Simulation summary

crystal  symmetry  system  theory  G-modulus [GPa]  E [GPa]  measured
Sr7LaTa6V2O24  R3, no. 146  -  r2SCAN  76  198  -
titanium tantalum oxide Ti3TaO8  P-4m2, no. 115  -  r2SCAN  62  168  -
jacutingaite (HgPt2Se3)  -  -  r2SCAN+rVV10  27  72  -
Na5Sc3Se4  P-3m1  -  r2SCAN  10  25  -
ordered CdSb0.5As0.5  Pca21, no. 29  -  r2SCAN+rVV10  24  63  -
tantalum niobium boride Ta2NbB2  Cmmm, no. 65  -  r2SCAN  192  464  -
magnesium tungsten oxide MgW3O8  P-1, no. 2  -  r2SCAN  107  277  -
HgZn3Se4  P-43m  -  r2SCAN+rVV10  23  62  -
Ca2TiNbO6  P21/c  -  r2SCAN+rVV10  100  254  -
nickel chromium titanium sulfide NiCrTiS4  Imma, no. 74  -  r2SCAN  44  114  -
LaPtTe  Pnma  -  r2SCAN  18  50  -
Sc2N4Te  Fd-3m, no. 227  -  r2SCAN  112  281  -
Zn4Si10O23F2  P21212, no. 18  -  r2SCAN  27  67  -
gallium aluminum telluride GaAlTe5  Cm, no. 8  -  r2SCAN+rVV10  14  34  -
SnSbTe  P3m1, no. 156  -  r2SCAN+rVV10  24  59  -
Cs2CdGeTe4  Pca21  -  r2SCAN+rVV10  8  22  -
Mg2AlVO6  R3  -  r2SCAN  95  242  -
tantalum carbide TaC  P63/mmc, no. 194  -  r2SCAN  192  485  TaC (B1, Fm-3m): shear modulus 220 GPa (300 K); TaC (Fm-3m): Young's modulus 560 GPa
Li2Ca5Si4S8  P-3m1, no. 164  -  r2SCAN+rVV10  37  93  -
ordered In0.25Ga0.75N  Cm, no. 8  -  r2SCAN  92  235  -
niobium beryllium gallium silicide Nb3Be2Ga2Si2  Immm, no. 71  -  r2SCAN  117  283  -
zinc gallium arsenide Zn2GaAs5  I-42m, no. 121  spin-unpolarized  r2SCAN  39.5  99.3  -
titanium ruthenium osmium phosphide Ti3Ru2OsP3  Pnma, no. 62  -  r2SCAN+rVV10  115  299  -
Nb-Mo-Re-Al compound Nb3Mo2ReAl2  C2, no. 5  -  r2SCAN  110  281  -
titanium niobium nitride Ti4NbN5  R-3m, no. 166  -  r2SCAN  187  465  -
ordered W0.25Mo0.75Re  Pmm2, no. 25  -  r2SCAN  135  358  -
tantalum tungsten boride Ta3W2B12  R-3m, no. 166  -  r2SCAN  229  548  -
CuSc3O5  C2/c  -  r2SCAN+U  70  185  -
K2HgZn2GeTe6  C2/c, no. 15  -  r2SCAN  9  23  -
ZnSbAs  P41212, no. 92  -  r2SCAN  29  74  -
Rb2SnCl2F2  Pnma  -  r2SCAN+rVV10  7  19  -
magnesium silver antimonide Mg5Ag5Sb  P3m1, no. 156  -  r2SCAN+rVV10  29  76  -